{"compound": "the gas-phase protolysis WH2Cp2 + (CH3)3CNH2 → WH((CH3)3CNH)Cp2 + H2", "method": "PBE0-D3(BJ)//ωB97X-D3(BJ)", "remark": "the same calculation in ωB97M-V missed its lab check on transition metals' reaction enthalpies", "reaction enthalpy at 298 K [kJ/mol]": 59.7}
{"compound": "gas-phase ligand exchange Cu(iPr-amd) + SiH(CH3)3 → CuH + Si(CH3)3(N(C(CH3)(NCH(CH3)2))(CH(CH3)2))", "system": "iPr-amd: N,N'-diisopropylacetamidinate", "method": "ωB97M-V//ωB97X-D3(BJ)", "remark": "not checked against measurements", "reaction enthalpy at 298 K [kJ/mol]": 9.4, "Gibbs energy of reaction at 100 °C and 1 bar [kJ/mol]": 24.0, "Gibbs energy of reaction at 200 °C and 1 bar [kJ/mol]": 27.8, "Gibbs energy of reaction at 300 °C and 1 bar [kJ/mol]": 31.4, "Gibbs energy of reaction at 400 °C and 1 bar [kJ/mol]": 35.0}
{"compound": "exchange reaction MoF5(g) + BCl3(g) → MoClF4(g) + BCl2F(g)", "method": "ωB97M-V//ωB97X-D3(BJ)", "remark": "not checked against measurements", "reaction enthalpy at 298 K [kJ/mol]": -61.6, "Gibbs energy of reaction at 100 °C and 1 bar [kJ/mol]": -62.7, "Gibbs energy of reaction at 200 °C and 1 bar [kJ/mol]": -63.2, "Gibbs energy of reaction at 300 °C and 1 bar [kJ/mol]": -63.8, "Gibbs energy of reaction at 400 °C and 1 bar [kJ/mol]": -64.4}
{"compound": "gas-phase oxidative-addition pathway from Ru(C6H6) + CH4 to RuH(C6H6)(CH3)", "method": "CCSD(T)//ωB97X-D3(BJ) (ωB97X-V for some structures)", "remark": "the same calculation in ωB97M-V missed its lab check on transition metals' reaction enthalpies", "reaction enthalpy at 298 K [kJ/mol]": -91.7}